DFT results

Calculations on Hg<sub>2</sub>SSe [#156] (-3% biaxial strain in the (0001) plane) with Stillinger-Weber (force field) yield a strain energy E<sub>s</sub> of 15.31 meV atom⁻¹ and an avg. in-plane stress (+ = tension) of -3.134 GPa.
Calculations on KLaTiO4 [P4/nmm] (-1% biaxial strain in the (001) plane) with PBEsol yield a strain energy E<sub>s</sub> of 1.618 meV atom⁻¹ and an avg. in-plane stress (+ = tension) of -1.728 GPa.